DFT results

Co substituting for Hf (10-fold site) in Hf3Te2 (I4/mmm) (1 in 15) was studied in MACE-MPA-0 (machine-learned potential) (remark: doubtful: it includes the strain energy of another functional's geometry), where its substitution energy equals 1.32 eV.
Hf-site Sb in 1T-HfSe<sub>2</sub> (1 in every 9 substituted) was studied in DFT (LDA) (remark: doubtful: it includes the strain energy of another functional's geometry), where its substitution energy equals 3.90 eV.
Within OFR2, Ge-site Fe in A15 Mo<sub>3</sub>Ge (1 in every 8 substituted) (remark: doubtful: it includes the strain energy of another functional's geometry) is found to have a substitution energy of 0.85 eV.
Within r2SCAN+rVV10, C substituting for O (site 1 of 2) in orthorhombic LaGaO3 (Pnma) (1 in 24) is found to have a substitution energy of 8.42 eV.